Al3Ti (space group I4/mmm), free-standing 0.94 nm diameter [110] nanowire, D022 structure, 24 atoms per repeat, as Al18Ti6; r²SCAN (remark: magnetic here, unlike the bulk, perhaps spuriously); mean change in bond length on relaxing from the ideal cut -1.3 %; largest distance between nuclei across the wire 8.0 Å
orthorhombic PtSi (platinum monosilicide) (space group Pnma), isolated [001] nanowire with a diameter of 0.95 nm, made, 28 atoms per repeat, as Pt14Si14; r²SCAN (remark: partly reconstructed from the ideal cut); mean change in bond length on relaxing from the ideal cut -0.9 %; largest distance between nuclei across the wire 8.8 Å